First-principles data

At the r2SCAN+rVV10 level, one triplet O2 molecule in a-SiO_x with x = 1.75 (simulation cell: Si$_{40}$O$_{70}$) (at one cell's bottleneck, in a ring of 7 Si and 7 O atoms, centred 1.99 Å from the nearest atom of the undisturbed glass, closest contact O to O 2.49 Å, at the transition state) (remark: the glass is a bond-switching model; the search can miss sites where the gas takes an electron or reacts) shows a harmonic wavenumber of the guest with the glass held still (highest mode) of 1610 cm-1, a harmonic wavenumber of the guest with the glass held still (2nd highest mode) of 280 cm-1, a harmonic wavenumber of the guest with the glass held still (3rd highest mode) of 220 cm-1, a harmonic wavenumber of the guest with the glass held still (4th highest mode) of 150 cm-1 and a harmonic wavenumber of the guest with the glass held still (5th highest mode) of 120 cm-1. According to r2SCAN+rVV10, one He atom in silicon-rich hydrogenated amorphous silicon nitride (SiN:H) with 13% H (modelled as Si52N56H16) (at one cell's lowest site, centred 2.74 Å from the nearest atom of the undisturbed glass, closest contact He to H 2.75 Å, at rest) (remark: the glass is a bond-switching model) has a harmonic wavenumber of the guest with the glass held still (highest mode) of 140 cm-1, a harmonic wavenumber of the guest with the glass held still (2nd highest mode) of 90 cm-1 and a harmonic wavenumber of the guest with the glass held still (3rd highest mode) of 80 cm-1. At the r2SCAN+rVV10 level, one CO2 molecule in vitreous TiSi$_2$O$_6$ (energetically preferred site in one glass model, centered 3.13 Å from the nearest atom of the unperturbed network, closest approach O–Ti at 2.54 Å, guest at rest) (remark: a learned potential made the glass; for the intact gas, which may also react with the glass) shows a harmonic wavenumber of the guest with the glass held still (highest mode) of 2410 cm-1, a harmonic wavenumber of the guest with the glass held still (2nd highest mode) of 1360 cm-1, a harmonic wavenumber of the guest with the glass held still (3rd highest mode) of 640 cm-1, a harmonic wavenumber of the guest with the glass held still (4th highest mode) of 630 cm-1, a harmonic wavenumber of the guest with the glass held still (5th highest mode) of 140 cm-1 and a harmonic wavenumber of the guest with the glass held still (6th highest mode) of 120 cm-1. At the r2SCAN+rVV10 level, one CO2 molecule in a-SiO$_2$ with OH:Si = 1:6 (Si$_{36}$O$_{75}$H$_6$ cell) (at one cell's bottleneck, in a ring of 11 Si and 11 O atoms, centred 1.91 Å from the nearest atom of the undisturbed glass, closest contact O to H 2.18 Å, at the transition state) (remark: the glass is a bond-switching model) shows a harmonic wavenumber of the guest with the glass held still (highest mode) of 2440 cm-1, a harmonic wavenumber of the guest with the glass held still (2nd highest mode) of 1370 cm-1, a harmonic wavenumber of the guest with the glass held still (3rd highest mode) of 620 cm-1, a harmonic wavenumber of the guest with the glass held still (4th highest mode) of 580 cm-1, a harmonic wavenumber of the guest with the glass held still (5th highest mode) of 290 cm-1 and a harmonic wavenumber of the guest with the glass held still (6th highest mode) of 250 cm-1. According to r2SCAN+rVV10, one triplet O2 molecule in vitreous Ta$_2$O$_5$ (at one cell's bottleneck, in a ring of 6 Ta and 6 O atoms, centred 1.22 Å from the nearest atom of the undisturbed glass, closest contact O to O 2.34 Å, at the transition state) (remark: a learned potential made the glass; bonds of the glass change; the search can miss sites where the gas takes an electron or reacts) has a harmonic wavenumber of the guest with the glass held still (highest mode) of 1480 cm-1, a harmonic wavenumber of the guest with the glass held still (2nd highest mode) of 310 cm-1, a harmonic wavenumber of the guest with the glass held still (3rd highest mode) of 300 cm-1, a harmonic wavenumber of the guest with the glass held still (4th highest mode) of 260 cm-1 and a harmonic wavenumber of the guest with the glass held still (5th highest mode) of 190 cm-1. According to r2SCAN+rVV10, one triplet O2 molecule in amorphous TiO2 (at one cell's lowest site, centred 1.99 Å from the nearest atom of the undisturbed glass, closest contact O to O 2.39 Å, at rest) (remark: a learned potential made the glass; the search can miss sites where the gas takes an electron or reacts) has a harmonic wavenumber of the guest with the glass held still (highest mode) of 1600 cm-1, a harmonic wavenumber of the guest with the glass held still (2nd highest mode) of 260 cm-1, a harmonic wavenumber of the guest with the glass held still (3rd highest mode) of 220 cm-1, a harmonic wavenumber of the guest with the glass held still (4th highest mode) of 200 cm-1, a harmonic wavenumber of the guest with the glass held still (5th highest mode) of 170 cm-1 and a harmonic wavenumber of the guest with the glass held still (6th highest mode) of 130 cm-1. According to r2SCAN+rVV10, one H2 molecule in vitreous Ta$_3$N$_5$ (energetically preferred site in one glass model, centered 2.44 Å from the nearest atom of the unperturbed network, closest approach H–N at 2.24 Å, guest at rest) (remark: a learned potential made the glass; for the intact gas, which may also react with the glass) has a harmonic wavenumber of the guest with the glass held still (highest mode) of 4070 cm-1, a harmonic wavenumber of the guest with the glass held still (2nd highest mode) of 750 cm-1, a harmonic wavenumber of the guest with the glass held still (3rd highest mode) of 590 cm-1, a harmonic wavenumber of the guest with the glass held still (4th highest mode) of 410 cm-1, a harmonic wavenumber of the guest with the glass held still (5th highest mode) of 320 cm-1 and a harmonic wavenumber of the guest with the glass held still (6th highest mode) of 160 cm-1. According to r2SCAN+rVV10, one N2 molecule in vitreous CaMgSi$_2$O$_6$ (at one cell's bottleneck, in a ring of 2 Ca, 1 Mg, 4 Si and 7 O atoms, centred 2.17 Å from the nearest atom of the undisturbed glass, closest contact N to O 2.43 Å, at the transition state) (remark: a learned potential made the glass; bonds of the glass change) has a harmonic wavenumber of the guest with the glass held still (highest mode) of 2430 cm-1, a harmonic wavenumber of the guest with the glass held still (2nd highest mode) of 330 cm-1, a harmonic wavenumber of the guest with the glass held still (3rd highest mode) of 280 cm-1, a harmonic wavenumber of the guest with the glass held still (4th highest mode) of 240 cm-1 and a harmonic wavenumber of the guest with the glass held still (5th highest mode) of 160 cm-1. At the r2SCAN+rVV10 level, one Kr atom in amorphous ZrSiO4 (at one cell's lowest site, centred 2.76 Å from the nearest atom of the undisturbed glass, closest contact Kr to O 3.09 Å, at rest) (remark: a learned potential made the glass; bonds of the glass change) shows a harmonic wavenumber of the guest with the glass held still (highest mode) of 90 cm-1, a harmonic wavenumber of the guest with the glass held still (2nd highest mode) of 80 cm-1 and a harmonic wavenumber of the guest with the glass held still (3rd highest mode) of 50 cm-1. At the r2SCAN+rVV10 level, one Kr atom in amorphous Si:H at 10 at.% H concentration (cell composition H$_{12}$Si$_{108}$) (energetically preferred site in one glass model, centered 2.48 Å from the nearest atom of the unperturbed network, closest approach Kr–H at 2.69 Å, guest at rest) (remark: a learned potential made the glass) shows a harmonic wavenumber of the guest with the glass held still (highest mode) of 90 cm-1, a harmonic wavenumber of the guest with the glass held still (2nd highest mode) of 60 cm-1 and a harmonic wavenumber of the guest with the glass held still (3rd highest mode) of 40 cm-1. At the r2SCAN+rVV10 level, one triplet O2 molecule in vitreous MgSiO$_3$ (energetically preferred site in one glass model, centered 2.44 Å from the nearest atom of the unperturbed network, closest approach O–Mg at 2.62 Å, guest at rest) (remark: a learned potential made the glass; bonds of the glass change; the search can miss sites where the gas takes an electron or reacts) shows a harmonic wavenumber of the guest with the glass held still (highest mode) of 1600 cm-1, a harmonic wavenumber of the guest with the glass held still (2nd highest mode) of 190 cm-1, a harmonic wavenumber of the guest with the glass held still (3rd highest mode) of 160 cm-1, a harmonic wavenumber of the guest with the glass held still (4th highest mode) of 140 cm-1, a harmonic wavenumber of the guest with the glass held still (5th highest mode) of 120 cm-1 and a harmonic wavenumber of the guest with the glass held still (6th highest mode) of 70 cm-1. According to r2SCAN+rVV10, one Ne atom in amorphous LaAlO3 (at one cell's lowest site, centred 2.56 Å from the nearest atom of the undisturbed glass, closest contact Ne to O 2.64 Å, at rest) (remark: a learned potential made the glass) has a harmonic wavenumber of the guest with the glass held still (highest mode) of 250 cm-1, a harmonic wavenumber of the guest with the glass held still (2nd highest mode) of 200 cm-1 and a harmonic wavenumber of the guest with the glass held still (3rd highest mode) of 90 cm-1. At the r2SCAN+rVV10 level, one triplet O2 molecule in vitreous HfO$_2$ (at one cell's bottleneck, in a ring of 4 Hf and 4 O atoms, centred 1.77 Å from the nearest atom of the undisturbed glass, closest contact O to O 2.09 Å, at the transition state) (remark: a learned potential made the glass; the search can miss sites where the gas takes an electron or reacts; for the intact gas, which may also react with the glass; the gas is partly an ion, which semilocal DFT favours; some of the gas's spin passes to the glass; a lower path may be missing) shows a harmonic wavenumber of the guest with the glass held still (highest mode) of 930 cm-1, a harmonic wavenumber of the guest with the glass held still (2nd highest mode) of 430 cm-1, a harmonic wavenumber of the guest with the glass held still (3rd highest mode) of 390 cm-1, a harmonic wavenumber of the guest with the glass held still (4th highest mode) of 330 cm-1 and a harmonic wavenumber of the guest with the glass held still (5th highest mode) of 300 cm-1. According to r2SCAN+rVV10, one Ar atom in amorphous WO3 (at one cell's bottleneck, centred 2.71 Å from the nearest atom of the undisturbed glass, closest contact Ar to O 2.97 Å, at the transition state) (remark: a learned potential made the glass; its cells are open ones, with large voids; a lower path may be missing; the top is approximate, as no saddle converged) has a harmonic wavenumber of the guest with the glass held still (highest mode) of 110 cm-1 and a harmonic wavenumber of the guest with the glass held still (2nd highest mode) of 40 cm-1. According to r2SCAN+rVV10, one HF molecule in amorphous GeO2 (at one cell's lowest site, centred 2.44 Å from the nearest atom of the undisturbed glass, closest contact H to O 1.61 Å, at rest) (remark: a learned potential made the glass) has a harmonic wavenumber of the guest with the glass held still (highest mode) of 3170 cm-1, a harmonic wavenumber of the guest with the glass held still (2nd highest mode) of 920 cm-1, a harmonic wavenumber of the guest with the glass held still (3rd highest mode) of 760 cm-1, a harmonic wavenumber of the guest with the glass held still (4th highest mode) of 230 cm-1, a harmonic wavenumber of the guest with the glass held still (5th highest mode) of 170 cm-1 and a harmonic wavenumber of the guest with the glass held still (6th highest mode) of 110 cm-1. At the r2SCAN+rVV10 level, one triplet O2 molecule in vitreous GeSe$_2$ (energetically preferred site in one glass model, centered 3.42 Å from the nearest atom of the unperturbed network, closest approach O–Se at 3.30 Å, guest at rest) (remark: a learned potential made the glass; the search can miss sites where the gas takes an electron or reacts) shows a harmonic wavenumber of the guest with the glass held still (highest mode) of 1600 cm-1, a harmonic wavenumber of the guest with the glass held still (2nd highest mode) of 80 cm-1, a harmonic wavenumber of the guest with the glass held still (3rd highest mode) of 70 cm-1, a harmonic wavenumber of the guest with the glass held still (4th highest mode) of 60 cm-1, a harmonic wavenumber of the guest with the glass held still (5th highest mode) of 50 cm-1 and a harmonic wavenumber of the guest with the glass held still (6th highest mode) of 30 cm-1. At the r2SCAN+rVV10 level, one NH3 molecule in BSG oxide with a 4:15 B-to-Si atomic ratio (simulation cell Si$_{30}$B$_8$O$_{72}$) (at one cell's bottleneck, in a ring of 7 Si and 7 O atoms, centred 1.85 Å from the nearest atom of the undisturbed glass, closest contact H to O 2.01 Å, at the transition state) (remark: the glass is a bond-switching model; a lower path may be missing) shows a harmonic wavenumber of the guest with the glass held still (highest mode) of 3650 cm-1, a harmonic wavenumber of the guest with the glass held still (2nd highest mode) of 3580 cm-1, a harmonic wavenumber of the guest with the glass held still (3rd highest mode) of 3480 cm-1, a harmonic wavenumber of the guest with the glass held still (4th highest mode) of 1650 cm-1, a harmonic wavenumber of the guest with the glass held still (5th highest mode) of 1640 cm-1 and a harmonic wavenumber of the guest with the glass held still (6th highest mode) of 1160 cm-1. At the r2SCAN+rVV10 level, one Kr atom in vitreous SnO$_2$ (energetically preferred site in one glass model, centered 1.86 Å from the nearest atom of the unperturbed network, closest approach Kr–O at 2.63 Å, guest at rest) (remark: a learned potential made the glass) shows a harmonic wavenumber of the guest with the glass held still (highest mode) of 190 cm-1, a harmonic wavenumber of the guest with the glass held still (2nd highest mode) of 170 cm-1 and a harmonic wavenumber of the guest with the glass held still (3rd highest mode) of 130 cm-1. At the r2SCAN+rVV10 level, one NH3 molecule in fluorosilicate glass (SiOF) with 7% F (modelled as Si36F8O68) (at one cell's bottleneck, in a ring of 10 Si and 10 O atoms, centred 2.28 Å from the nearest atom of the undisturbed glass, closest contact H to O 2.07 Å, at the transition state) (remark: the glass is a bond-switching model) shows a harmonic wavenumber of the guest with the glass held still (highest mode) of 3600 cm-1, a harmonic wavenumber of the guest with the glass held still (2nd highest mode) of 3550 cm-1, a harmonic wavenumber of the guest with the glass held still (3rd highest mode) of 3450 cm-1, a harmonic wavenumber of the guest with the glass held still (4th highest mode) of 1650 cm-1, a harmonic wavenumber of the guest with the glass held still (5th highest mode) of 1630 cm-1 and a harmonic wavenumber of the guest with the glass held still (6th highest mode) of 1150 cm-1. According to r2SCAN+rVV10, one H2O molecule in vitreous As$_2$Se$_3$ (energetically preferred site in one glass model, centered 1.5 Å from the nearest atom of the unperturbed network, closest approach H–Se at 2.37 Å, guest at rest) (remark: a learned potential made the glass) has a harmonic wavenumber of the guest with the glass held still (highest mode) of 3560 cm-1, a harmonic wavenumber of the guest with the glass held still (2nd highest mode) of 3500 cm-1, a harmonic wavenumber of the guest with the glass held still (3rd highest mode) of 1600 cm-1, a harmonic wavenumber of the guest with the glass held still (4th highest mode) of 480 cm-1, a harmonic wavenumber of the guest with the glass held still (5th highest mode) of 440 cm-1 and a harmonic wavenumber of the guest with the glass held still (6th highest mode) of 410 cm-1. At the r2SCAN+rVV10 level, one N2 molecule in vitreous Ga$_2$O$_3$ (guest at the saddle point, in the migration bottleneck of one glass model, centred 1.81 Å from the nearest atom before gas insertion, tightest contact N to O 2.26 Å) (remark: a learned potential made the glass; bonds of the glass change; for the intact gas, which may also react with the glass; the barrier is only a lower bound for its path) shows a harmonic wavenumber of the guest with the glass held still (highest mode) of 2400 cm-1, a harmonic wavenumber of the guest with the glass held still (2nd highest mode) of 420 cm-1, a harmonic wavenumber of the guest with the glass held still (3rd highest mode) of 350 cm-1, a harmonic wavenumber of the guest with the glass held still (4th highest mode) of 220 cm-1 and a harmonic wavenumber of the guest with the glass held still (5th highest mode) of 180 cm-1. At the r2SCAN+rVV10 level, one H2O molecule in amorphous La2Si2O7 (at one cell's lowest site, centred 2 Å from the nearest atom of the undisturbed glass, closest contact H to O 1.51 Å, at rest) (remark: a learned potential made the glass; bonds of the glass change; for the intact gas, which may also react with the glass) shows a harmonic wavenumber of the guest with the glass held still (7th highest mode) of 350 cm-1, a harmonic wavenumber of the guest with the glass held still (8th highest mode) of 230 cm-1 and a harmonic wavenumber of the guest with the glass held still (9th highest mode) of 160 cm-1. At the r2SCAN+rVV10 level, one Ne atom in vitreous Sc$_2$O$_3$ (energetically preferred site in one glass model, centered 1.94 Å from the nearest atom of the unperturbed network, closest approach Ne–O at 2.42 Å, guest at rest) (remark: a learned potential made the glass; bonds of the glass change) shows a harmonic wavenumber of the guest with the glass held still (highest mode) of 300 cm-1, a harmonic wavenumber of the guest with the glass held still (2nd highest mode) of 190 cm-1 and a harmonic wavenumber of the guest with the glass held still (3rd highest mode) of 120 cm-1. According to r2SCAN+rVV10, one Ne atom in vitreous Al$_3$O$_3$N (at one cell's bottleneck, in a ring of 6 Al, 3 N and 3 O atoms, centred 1.12 Å from the nearest atom of the undisturbed glass, closest contact Ne to Al 2.12 Å, at the transition state) (remark: a learned potential made the glass; bonds of the glass change; the top is approximate, as no saddle converged) has a harmonic wavenumber of the guest with the glass held still (highest mode) of 450 cm-1 and a harmonic wavenumber of the guest with the glass held still (2nd highest mode) of 300 cm-1.